Q: What does r2SCAN+rVV10 give for Ti3AlC (100) covered by hexagonal C (0001)?
A: The work of separation is 0.85 J/m², the shortest distance across is 2.38 Å and the contact potential is -0.14 eV.

Q: What does r2SCAN+rVV10 give for P41212 SiO2(101) on P-3m1 Ba5Ta4O15(0001)?
A: The work of separation is 0.39 J/m², the shortest distance across is 2.51 Å and the interface dipole is 2.08 eV.

Task: estimate the HSE06 + spin-orbit coupling result for an InAlAs (18.75% In)/Al0.375Ga0.625As0.9375Sb0.0625 heterostructure, (001) orientation, at the in-plane lattice constant of AlAs.
Answer: electron barrier from the first layer into the second 0.092 eV, hole barrier from the first layer into the second -0.320 eV, computed first layer's gap 1.870 eV and computed second layer's gap 1.642 eV

Q: What does r2SCAN with HSE06 band edges give for β-Ga2O3 (100) contacted by VFe (remark: this method failed its lab check)?
A: The electron barrier is -0.01 eV and the hole barrier is 4.19 eV.